DFT results

Formula	Symmetry	Functional	Result
IrRhP6	C2/m	DFT (r2SCAN)	interband imaginary permittivity ε″ at 0.5 eV 0.30; interband imaginary permittivity ε″ at 0.75 eV 0.22; interband imaginary permittivity ε″ at 1 eV 0.32; interband imaginary permittivity ε″ at 1.25 eV 0.54; interband imaginary permittivity ε″ at 1.5 eV 0.85; interband imaginary permittivity ε″ at 2 eV 1.7
Ta2TeSe2	P21/m	DFT (r2SCAN)	interband imaginary permittivity ε″ at 0.5 eV 34; interband imaginary permittivity ε″ at 0.75 eV 19; interband imaginary permittivity ε″ at 1 eV 11; interband imaginary permittivity ε″ at 1.25 eV 9.9; interband imaginary permittivity ε″ at 1.5 eV 8.2; interband imaginary permittivity ε″ at 2 eV 7.3
Zn5CuPd2	I4/mmm	DFT (r2SCAN)	interband imaginary permittivity ε″ at 0.5 eV 33; interband imaginary permittivity ε″ at 0.75 eV 23; interband imaginary permittivity ε″ at 1 eV 23; interband imaginary permittivity ε″ at 1.25 eV 20; interband imaginary permittivity ε″ at 1.5 eV 15; interband imaginary permittivity ε″ at 2 eV 8.2
SbN2Se2	C2/m	r²SCAN+rVV10	interband imaginary permittivity ε″ at 0.5 eV 0.00; interband imaginary permittivity ε″ at 0.75 eV 0.00; interband imaginary permittivity ε″ at 1 eV 0.01; interband imaginary permittivity ε″ at 1.25 eV 0.68; interband imaginary permittivity ε″ at 1.5 eV 0.92; interband imaginary permittivity ε″ at 2 eV 3.2
ZrTi2InC	P4/mmm	DFT (r2SCAN)	interband imaginary permittivity ε″ at 3 eV 17; interband imaginary permittivity ε″ at 5 eV 11
Al2Cu3Lu	Cmmm	DFT (r2SCAN)	interband imaginary permittivity ε″ at 0.5 eV 72; interband imaginary permittivity ε″ at 0.75 eV 37; interband imaginary permittivity ε″ at 1 eV 17; interband imaginary permittivity ε″ at 1.25 eV 14; interband imaginary permittivity ε″ at 1.5 eV 14; interband imaginary permittivity ε″ at 2 eV 13
Bi3Se4	Cmmm	r²SCAN+rVV10	interband imaginary permittivity ε″ at 0.5 eV 21; interband imaginary permittivity ε″ at 0.75 eV 7.3; interband imaginary permittivity ε″ at 1 eV 3.0; interband imaginary permittivity ε″ at 1.25 eV 1.7; interband imaginary permittivity ε″ at 1.5 eV 2.0; interband imaginary permittivity ε″ at 2 eV 25
Ga6Hf5	Cmmm	DFT (r2SCAN)	interband imaginary permittivity ε″ at 0.5 eV 41; interband imaginary permittivity ε″ at 0.75 eV 34; interband imaginary permittivity ε″ at 1 eV 22; interband imaginary permittivity ε″ at 1.25 eV 22; interband imaginary permittivity ε″ at 1.5 eV 20; interband imaginary permittivity ε″ at 2 eV 16
Ag5TeS6	C2/m	DFT (r2SCAN)	interband imaginary permittivity ε″ at 0.5 eV 70; interband imaginary permittivity ε″ at 0.75 eV 29; interband imaginary permittivity ε″ at 1 eV 16; interband imaginary permittivity ε″ at 1.25 eV 8.6; interband imaginary permittivity ε″ at 1.5 eV 5.9; interband imaginary permittivity ε″ at 2 eV 11
In2Mg15La2	R-3m	DFT (r2SCAN)	interband imaginary permittivity ε″ at 0.5 eV 84; interband imaginary permittivity ε″ at 0.75 eV 59; interband imaginary permittivity ε″ at 1 eV 63; interband imaginary permittivity ε″ at 1.25 eV 56; interband imaginary permittivity ε″ at 1.5 eV 53; interband imaginary permittivity ε″ at 2 eV 22
ZrPd9Ga2	P4/mmm	DFT (r2SCAN)	interband imaginary permittivity ε″ at 0.5 eV 45; interband imaginary permittivity ε″ at 0.75 eV 43; interband imaginary permittivity ε″ at 1 eV 36; interband imaginary permittivity ε″ at 1.25 eV 28; interband imaginary permittivity ε″ at 1.5 eV 27; interband imaginary permittivity ε″ at 2 eV 35
Zn4Au2Ca	P42/mnm	DFT (r2SCAN)	interband imaginary permittivity ε″ at 3 eV 11; interband imaginary permittivity ε″ at 5 eV 3.7